Simulation summary

Crystal & Case & Functional & Remark & Total electron-impact ionization cross section at 50 eV [Å²] & Total electron-impact ionization cross section at 70 eV [Å²] & Total electron-impact ionization cross section at 100 eV [Å²] & Total electron-impact ionization cross section at 200 eV [Å²] & Total electron-impact ionization cross section at 500 eV [Å²] & Total electron-impact ionization cross section at 1000 eV [Å²] \\
\hline
gaseous Fe(CO)3(NCMe) & name: (acetonitrile)tricarbonyliron & binary-encounter-Bethe (BEB) theory on Hartree-Fock orbitals with an ωB97M-V threshold & not checked against measurements; Hartree-Fock's electronic state may differ from DFT's & 14.4 & 16.2 & 16.7 & 14.5 & 9.24 & 5.81 \\
gaseous LuI & name: lutetium monoiodide & binary-encounter-Bethe (BEB) theory on Hartree-Fock orbitals with an ωB97M-V threshold & not checked against measurements; Hartree-Fock's electronic state may differ from DFT's & 10.7 & 10.4 & 9.49 & 7.12 & 4.25 & 2.70 \\
gaseous TaClBr2 & name: dibromochlorotantalum & binary-encounter-Bethe (BEB) theory on Hartree-Fock orbitals with an ωB97M-V threshold & not checked against measurements; Hartree-Fock's electronic state may differ from DFT's; a ground state's spin is unsure & 14.7 & 15.0 & 14.2 & 10.9 & 6.19 & 3.71 \\
gaseous ZnMe(NiPr2) & name: (diisopropylamido)(methyl)zinc & binary-encounter-Bethe (BEB) theory on Hartree-Fock orbitals with an ωB97M-V threshold & not checked against measurements & 22.2 & 23.7 & 23.3 & 18.9 & 11.4 & 7.05 \\
gaseous GaHEt & name: ethylhydridogallium & binary-encounter-Bethe (BEB) theory on Hartree-Fock orbitals with an ωB97M-V threshold & not checked against measurements & 9.11 & 9.47 & 9.10 & 7.19 & 4.34 & 2.70 \\
gaseous Mn(CO) & name: carbonylmanganese & binary-encounter-Bethe (BEB) theory on Hartree-Fock orbitals with an ωB97M-V threshold & not checked against measurements; Hartree-Fock's electronic state may differ from DFT's & 6.73 & 6.82 & 6.54 & 5.30 & 3.28 & 2.05 \\
gaseous TaCl4 & name: tantalum tetrachloride & binary-encounter-Bethe (BEB) theory on Hartree-Fock orbitals with an ωB97M-V threshold & not checked against measurements; Hartree-Fock's electronic state may differ from DFT's & 14.8 & 15.6 & 15.1 & 11.9 & 6.87 & 4.14 \\
gaseous Ta(NtBu)(NEtMe)3 & name: (tert-butylimido)tris(ethylmethylamido)tantalum (TBTEMT) & binary-encounter-Bethe (BEB) theory on Hartree-Fock orbitals with an ωB97M-V threshold & not checked against measurements; Hartree-Fock's electronic state may differ from DFT's & 44.6 & 47.7 & 46.7 & 37.2 & 21.9 & 13.3 \\
gaseous RhMe(CO) & name: carbonyl(methyl)rhodium & binary-encounter-Bethe (BEB) theory on Hartree-Fock orbitals with an ωB97M-V threshold & not checked against measurements; Hartree-Fock's electronic state may differ from DFT's & 11.1 & 11.9 & 11.8 & 9.70 & 5.90 & 3.63 \\
gaseous Sn(NMe2)4 & name: tetrakis(dimethylamido)tin (TDMASn) & binary-encounter-Bethe (BEB) theory on Hartree-Fock orbitals with an ωB97M-V threshold & not checked against measurements & 32.6 & 34.6 & 33.8 & 26.8 & 15.7 & 9.51 \\
gaseous AlMe(NEt2) & name: (diethylamido)(methyl)aluminium & binary-encounter-Bethe (BEB) theory on Hartree-Fock orbitals with an ωB97M-V threshold & not checked against measurements & 18.4 & 19.2 & 18.5 & 14.4 & 8.34 & 5.02 \\
gaseous Ti(OtBu) & name: (tert-butoxo)titanium & binary-encounter-Bethe (BEB) theory on Hartree-Fock orbitals with an ωB97M-V threshold & not checked against measurements; Hartree-Fock's electronic state may differ from DFT's; a ground state's spin is unsure & 15.6 & 16.3 & 15.9 & 12.6 & 7.48 & 4.56 \\
gaseous Co(acac)3 & name: tris(acetylacetonato)cobalt & binary-encounter-Bethe (BEB) theory on Hartree-Fock orbitals with an ωB97M-V threshold & not checked against measurements; Hartree-Fock's electronic state may differ from DFT's & 40.1 & 43.9 & 44.0 & 36.6 & 22.3 & 13.8 \\
gaseous Si(SiCl3) & name: (trichlorosilyl)silicon & binary-encounter-Bethe (BEB) theory on Hartree-Fock orbitals with an ωB97M-V threshold & not checked against measurements & 15.1 & 15.4 & 14.5 & 10.9 & 6.15 & 3.66 \\
gaseous Rh(CO)(CNMe) & name: carbonyl(methyl isocyanide)rhodium & binary-encounter-Bethe (BEB) theory on Hartree-Fock orbitals with an ωB97M-V threshold & not checked against measurements; Hartree-Fock's electronic state may differ from DFT's & 13.5 & 14.5 & 14.5 & 12.0 & 7.28 & 4.48 \\
gaseous ZrMe3 & name: trimethylzirconium & binary-encounter-Bethe (BEB) theory on Hartree-Fock orbitals with an ωB97M-V threshold & not checked against measurements; Hartree-Fock's electronic state may differ from DFT's & 14.3 & 14.7 & 14.1 & 10.9 & 6.26 & 3.77 \\
gaseous Sn(NMe2) & name: (dimethylamido)tin & binary-encounter-Bethe (BEB) theory on Hartree-Fock orbitals with an ωB97M-V threshold & not checked against measurements & 12.3 & 12.5 & 11.8 & 8.93 & 5.08 & 3.04 \\
gaseous SiMe2(NH2) & name: amidodimethylsilicon & binary-encounter-Bethe (BEB) theory on Hartree-Fock orbitals with an ωB97M-V threshold & not checked against measurements & 11.5 & 12.0 & 11.5 & 8.92 & 5.14 & 3.09 \\
gaseous TaF2(NH2) & name: amidodifluorotantalum & binary-encounter-Bethe (BEB) theory on Hartree-Fock orbitals with an ωB97M-V threshold & not checked against measurements; Hartree-Fock's electronic state may differ from DFT's & 8.12 & 8.81 & 8.85 & 7.47 & 4.66 & 2.90 \\
gaseous Sn(OH) & name: hydroxotin & binary-encounter-Bethe (BEB) theory on Hartree-Fock orbitals with an ωB97M-V threshold & not checked against measurements & 6.21 & 6.21 & 5.81 & 4.41 & 2.52 & 1.51 \\
gaseous MoI & name: molybdenum monoiodide & binary-encounter-Bethe (BEB) theory on Hartree-Fock orbitals with an ωB97M-V threshold & not checked against measurements; its ionization threshold is unsure; Hartree-Fock's electronic state may differ from DFT's & 12.1 & 11.8 & 10.9 & 8.06 & 4.52 & 2.69 \\
gaseous Ti(NH2)2 & name: diamidotitanium & binary-encounter-Bethe (BEB) theory on Hartree-Fock orbitals with an ωB97M-V threshold & not checked against measurements; Hartree-Fock's electronic state may differ from DFT's & 9.00 & 9.46 & 9.23 & 7.43 & 4.44 & 2.71 \\
gaseous Ta(O)Me & name: methyloxotantalum & binary-encounter-Bethe (BEB) theory on Hartree-Fock orbitals with an ωB97M-V threshold & not checked against measurements; Hartree-Fock's electronic state may differ from DFT's; spin-contaminated & 9.27 & 9.63 & 9.30 & 7.37 & 4.35 & 2.65 \\
gaseous VCp2 & name: bis(cyclopentadienyl)vanadium & binary-encounter-Bethe (BEB) theory on Hartree-Fock orbitals with an ωB97M-V threshold & not checked against measurements; Hartree-Fock's electronic state may differ from DFT's & 24.7 & 25.9 & 25.1 & 19.9 & 11.7 & 7.14 \\
gaseous GaMe(O2CH) & name: (formato)(methyl)gallium & binary-encounter-Bethe (BEB) theory on Hartree-Fock orbitals with an ωB97M-V threshold & not checked against measurements & 9.09 & 9.97 & 10.0 & 8.45 & 5.32 & 3.35 \\
gaseous Ti(NH2)3 & name: triamidotitanium & binary-encounter-Bethe (BEB) theory on Hartree-Fock orbitals with an ωB97M-V threshold & not checked against measurements; Hartree-Fock's electronic state may differ from DFT's; may be too high, from the shift of the highest orbital & 12.8 & 13.4 & 12.9 & 10.3 & 6.08 & 3.70 \\
gaseous Mn(EtCp) & name: (ethylcyclopentadienyl)manganese & binary-encounter-Bethe (BEB) theory on Hartree-Fock orbitals with an ωB97M-V threshold & not checked against measurements; Hartree-Fock's electronic state may differ from DFT's & 18.7 & 19.5 & 18.9 & 15.1 & 8.96 & 5.47 \\
gaseous RuCp2 & name: bis(cyclopentadienyl)ruthenium & binary-encounter-Bethe (BEB) theory on Hartree-Fock orbitals with an ωB97M-V threshold & not checked against measurements; Hartree-Fock's electronic state may differ from DFT's & 27.0 & 28.2 & 27.4 & 21.7 & 12.7 & 7.72 \\
gaseous InMe2(OH2) & name: aquadimethylindium & binary-encounter-Bethe (BEB) theory on Hartree-Fock orbitals with an ωB97M-V threshold & not checked against measurements & 12.3 & 13.0 & 12.6 & 10.2 & 6.13 & 3.77 \\
gaseous AlH(SiH3) & name: hydrido(silyl)aluminium & binary-encounter-Bethe (BEB) theory on Hartree-Fock orbitals with an ωB97M-V threshold & not checked against measurements & 9.04 & 8.74 & 7.87 & 5.59 & 3.02 & 1.76 \\
gaseous V(NH2)4 & name: tetraamidovanadium & binary-encounter-Bethe (BEB) theory on Hartree-Fock orbitals with an ωB97M-V threshold & not checked against measurements; its ionization threshold is unsure; Hartree-Fock's electronic state may differ from DFT's & 13.3 & 14.2 & 14.0 & 11.5 & 6.89 & 4.22 \\
gaseous CuCp(N2) & name: (cyclopentadienyl)(dinitrogen)copper & binary-encounter-Bethe (BEB) theory on Hartree-Fock orbitals with an ωB97M-V threshold & not checked against measurements; Hartree-Fock's electronic state may differ from DFT's & 14.0 & 15.4 & 15.6 & 13.4 & 8.54 & 5.39 \\